Computed values

r²SCAN gives Cu₂CdSnSe₃S (Cm, #8) an average volume per atom of 23.6 A^3/atom.
r2SCAN+rVV10 gives CuPt-ordered GaAlAs₂ (R3m, #160) a calculated VBM–CBM gap of 1.35 eV.
r2SCAN+rVV10 gives Ti5Bi (Cmmm) a calculated VBM–CBM gap of 0.00 eV.
r²SCAN gives Ba₆CeO₈ (Fm3̄m, #225) a bulk modulus K of 74 GPa.